We ran r2SCAN+rVV10 on polar orthorhombic ZrO2 (space group Pca2₁) (epitaxial constraint: polar phase (011), biaxial strain -1%, orientation chosen by lowest energy for this phase) and found that its average effective coordination number of Zr is 6.8, its average length of bonds to Zr is 2.141 Å, its average effective coordination number of O is 3.4 and its average length of bonds to O is 2.139 Å.